First-principles data

Mn3VIn2B4 in Cm
functional: DFT (PBEsol)
N(E) within ~0.4 eV of EF: 0.696 states/eV per atom
near-EF spin polarization: -2.35 %
largest local spin magnetic moment μ_spin: 0.806 μ_B
mixing enthalpy with respect to Cmmm Mn2InB2 and Cmmm V2InB2: 9.220 meV/atom

Si7P in R-3m, close pair
functional: DFT (PBE)
remark: doubtful
pair interaction energy (negative = attractive): 0.079 eV